Computed values

With HSE06, we obtain for a neutral vacant zinc site (VZn) in RbLiZnSe2 (rubidium lithium zinc selenide) (space group No. 119) (cell size N_atoms = 25) (remark: doubtful: differences from other cells or methods may come from unequal k-meshes, smearings or other settings) a calculated largest gap near E_F of 3.111 eV.